Simulation summary

1. PdS (P63/mmc): DFT-r2SCAN net magnetic moment μ 0.0 μB per atom
2. DyHS (P63/mmc): r2SCAN+rVV10 with independent particles and HSE06's gap, where absorption reaches 1 per μm photon energy at which the absorption coefficient reaches 1 μm⁻¹ 2.89 eV
3. TiNb2 (Fmmm): r2SCAN+rVV10 rigidity modulus 41 GPa, Young's modulus 112 GPa
4. TiVB2 (Pmma): DFT-PBEsol density 5.22 g/cm^3, formation energy with respect to competing phases 22 meV atom⁻¹, density of states at the Fermi level 0.51 per eV per atom
5. Nb12Ge3Sb(211) (Fm-3): DFT-r2SCAN surface energy σ 2.0 J m-2
6. AlP (P42/mnm), temperature: 300: Boltzmann equation in r2SCAN+rVV10 direction-averaged lattice thermal conductivity κL at 300 K from dispersion-corrected r2SCAN 51.4 W m⁻¹ K⁻¹, κ_lat along the lowest-conductivity axis (T = 300 K, BTE, r²SCAN) 43.51 W m⁻¹ K⁻¹, ratio of κL in the most conductive direction to that in the least conductive at 300 K (Boltzmann transport, r²SCAN) 1.54, ⟨Γ/ω⟩ (phonon BTE, r2SCAN, 300 K) 0.50 %, proportion of κL due to wave-like phonon tunnelling at 300 K (Boltzmann equation, r2SCAN) 0.00 % [lab value: AlP (F-43m): thermal conductivity 90 W/(m K) (300 K)]
7. GaAlF6 (P312): DFT-r2SCAN bulk modulus 96 GPa
8. KDy2CuO4 (P63/mmc): r2SCAN+U formation energy -2.9 eV/atom